At the LC-ωPBE-D3(BJ)/SMD//B3LYP-D4 with no outer waters level, the exchange reaction H4SiO4 + [TaO(OH)4(H2O)]⁻ ⇌ H2O + [TaO(H3SiO4)(OH)3(H2O)]⁻ in aq. solution (ligand, in any protonation state: silicate) (remark: not checked against measurements, and ωB97M-V/SMD's mean absolute error on binding constants is 8.1 log units) shows a log K at 25 °C of 4.9.

At the r2SCAN-D4/SMD//B3LYP-D4 with 12 explicit outer waters level, the aqueous conversion of Zr(OH)4(H2O)2, NCS⁻ and H⁺ into Zr(NCS)(OH)3(H2O)2 plus H2O (ligand, in any protonation state: thiocyanate) (remark: not checked against measurements, and ωB97M-V/SMD's mean absolute error on binding constants is 1.8 log units) shows a log K at 25 °C of 3.3.